- reaction Ru(PhEt)(chd)* → Ru(PhEt)* + chd* on Ru(10-15) precovered with 1.2 PhEt per nm², 1.69 nm² cell, PhEt: ethylbenzene, chd: 1,3-cyclohexadiene: harmonic transition-state theory on rev-vdW-DF2 (remark: this method missed its lab check on clean surfaces' barriers; an adsorbate's ring lies on the surface, and has nearly left its metal; close to its periodic image, so may depend on the cell's size; may be too fast, as any rise to the separated fragments isn't counted) log10 of the forward rate constant in s⁻¹ (200 °C) 7.4, log10 of the forward rate constant in s⁻¹ (300 °C) 8.4, log10 of the forward rate constant in s⁻¹ (400 °C) 9.0